Computed values

According to HSE06, LaPdIn4(110) (Cmcm) (13.2 Å thick layer) (remark: doubtful: it includes the strain energy of another functional's geometry) has a γ_surf of 0.92 J/m^2.
At the PBEsol level, LaAl2C2 (P-3m1) (remark: without LO-TO splitting) shows a highest phonon wavenumber at q = 0 (without LO–TO splitting) of 581 cm⁻¹.
According to HISS, LaCoGe2(001) (Cmcm) (12.6 Å thick layer) has a theoretical band gap Eg of 0.00 eV.
According to HSE06, PbCd2STe2 (P3m1) has an average volume per atom of 35.7 Å³ per atom.